formula	case	method	remark	principal value of A(⁶⁹Ga) closest to zero [MHz]	⁶⁹Ga A-tensor eigenvalue of intermediate magnitude [MHz]	⁶⁹Ga principal hyperfine coupling constant (largest in magnitude) [MHz]
wurtzite GaN	Cd_Ga–Ge_Ga pair, charge +1, spin 1/2, about C1 symmetry, nucleus: Ga with 4 N at 1.93 to 1.95 Å, 1.95 Å from the atom with the most spin, the higher in isotropic coupling's size of 2 such	HSE06	the isotropic part lacks core polarization	-84.1	-87.5	-88.4